Computed values

Compound & Symmetry & Theory & Offset of the lowest direct gap above the band gap computed with DD-r²SCANH [eV] \\
\hline
CsYW$_2$O$_8$ & C2/c & DD-r²SCANH with spin-orbit coupling & 0.00 \\
Li2BaGeTe4 & I-42m & DD-r²SCANH with spin-orbit coupling & 0.00 \\
wolframite-type ScNbO4 & P2/c & DD-r²SCANH with spin-orbit coupling & 0.05 \\
delta′-strontium metasilicate & - & DD-r²SCANH with spin-orbit coupling & 0.02 \\
Nb$_3$SeI$_3$Br$_4$ & P3m1 & DD-r²SCANH with spin-orbit coupling & 0.00 \\
indium orthotantalate (InTaO$_4$) & Cmmm & DD-r²SCANH with spin-orbit coupling & 0.00 \\
Zn$_2$SnGeP$_4$ & I-4 & DD-r²SCANH with spin-orbit coupling & 0.16 \\
Zn$_5$SeS$_4$ & I-4 & DD-r²SCANH with spin-orbit coupling & 0.00 \\
Zn$_3$BeTe$_4$ & P-43m & DD-r²SCANH with spin-orbit coupling & 0.03 \\
Cu2ZnSnS4 & I-4 & DD-r²SCANH with spin-orbit coupling & 0.00 \\
ZnBeO2 & Pna21 & DD-r²SCANH with spin-orbit coupling & 0.00 \\
ilmenite cadmium metatitanate & - & DD-r²SCANH with spin-orbit coupling & 0.10 \\
MgAs$_4$ & P4$_1$2$_1$2 & DD-r²SCANH with spin-orbit coupling & 0.02 \\
Mg$_5$In$_2$Se$_8$ & P-3m1 & DD-r²SCANH with spin-orbit coupling & 0.00 \\
calcium metagermanate (CaGeO$_3$) & P2$_1$/c & DD-r²SCANH with spin-orbit coupling & 0.00 \\
NaCuS2 & P21/c & DD-r²SCANH with spin-orbit coupling & 0.44 \\
wurtzite-derived beryllium silicon nitride & - & DD-r²SCANH & 0.17 \\
2H-AuAlO$_2$ & P6$_3$/mmc & DD-r²SCANH with spin-orbit coupling & 0.78 \\
BaLa2ZnS5 & I4/mcm & DD-r²SCANH with spin-orbit coupling & 0.00 \\
InSbO$_3$ & R-3 & DD-r²SCANH with spin-orbit coupling & 0.00 \\
Si$_2$(CN$_2$)N$_2$ & Aea2 & DD-r²SCANH & 0.04 \\
BaGa(BO3)F2 & P63/m & DD-r²SCANH with spin-orbit coupling & 0.39 \\
MgTa2O6 & Pbcn & DD-r²SCANH with spin-orbit coupling & 0.07 \\
sulvanite Cu3NbTe4 & P-43m & DD-r²SCANH with spin-orbit coupling & 0.58 \\